Simulation summary

ZnRb$_2$Cs$_2$P$_2$ [R-3m] by r2SCAN+rVV10 => effective mass of conduction electrons within the a–b plane 0.31 m₀, electron effective mass along the c axis 0.32 m₀